WC predicts that MgHgSe2 [P3m1, #156] has an enthalpy of formation of -0.77 eV per atom.